| formula | space group | theory | arithmetic mean of the Voigt and Reuss shear moduli [GPa] | Young's modulus (Voigt–Reuss–Hill average) [GPa] | single-crystal elastic constant C11 [GPa] | single-crystal elastic constant C12 [GPa] | single-crystal elastic constant C13 [GPa] | single-crystal elastic constant C33 [GPa] |
|---|---|---|---|---|---|---|---|---|
| indium gallium aluminum phosphide InGaAlP3 | P3m1, #156 | GFN1-xTB (tight binding) | 33.06 | 85.87 | 119.1 | 48.63 | 42.43 | 135.8 |